{"compound": "bare Mo(110) versus amorphous HfO2 with 6.7 F per nm²", "system": "initial uptake of MoO2Cl2 with no inhibitor, precursor at 10 Pa", "method": "transition-state theory on r2SCAN+rVV10 (no better than guessing on published processes)", "remark": "this method missed its lab check on sticking probabilities; first steps on ideal surfaces, not a film's selectivity; one patch of a glass that a learned potential made; the slab has a lower form; this approach missed its lab check on selectivity; uptake on Mo(110) may be too high", "log10 uptake-rate ratio, Mo(110) vs. F-terminated HfO2, at 250 °C": 0.2}